Computed values

- AsBrCd2 (I-42d, No. 122): r2SCAN+rVV10 electrons per atom (filled shells, Br 4p) 5.7, band centre from the valence band top (filled shells, Br 4p) -3.31 eV
- Na2(NH3)3BC3N3 (Cmc2_1, No. 36): r2SCAN+rVV10 electrons per atom (filled shells, B 2p) 2.7, band centre from the valence band top (filled shells, B 2p) -5.45 eV, electrons per atom (filled shells, C 2p) 2.3, band centre from the valence band top (filled shells, C 2p) -5.30 eV, electrons per atom (filled shells, N 2p) 4.0, band centre from the valence band top (filled shells, N 2p) -5.61 eV
- F3OV (P2_1/c, No. 14): r2SCAN+rVV10 elastic constant (C11) 76.2 GPa, elastic constant (C12) 6.2 GPa, elastic constant (C13) -0.3 GPa, elastic constant (C22) 72.6 GPa, elastic constant (C23) 18.6 GPa, elastic constant (C33) 32.0 GPa
- Rb3Y3PuO8 (R-3m): r2SCAN+U nearest neighbours (Pu–O) 2.25 Å, nearest neighbours (Y–O) 2.31 Å, nearest neighbours (Rb–O) 2.95 Å
- GdLaO2Os2P2 (P4mm, No. 99): DFT-r2SCAN formation energy -2.05 eV/atom
- TaPd2Pt (I4/mmm): DFT-r2SCAN colour CIELAB (L*) 78, colour CIELAB (a*) 1, colour CIELAB (b*) -4, colour CIELAB (C*) 4
- As2Fe2K2O9 (Pnma, No. 62): r2SCAN+U mean Bader basin volume (K) 20.5 Å³, mean Bader basin volume (Fe) 7.7 Å³, mean Bader basin volume (As) 7.9 Å³, mean Bader basin volume (O) 16.1 Å³
- C12H17N3O3 (P-1, No. 2): r2SCAN+rVV10 electrons per atom (filled shells, C 2p) 2.8, band centre from the valence band top (filled shells, C 2p) -5.09 eV, electrons per atom (filled shells, H 1s) 0.7, band centre from the valence band top (filled shells, H 1s) -5.53 eV, electrons per atom (filled shells, O 2p) 4.5, band centre from the valence band top (filled shells, O 2p) -3.56 eV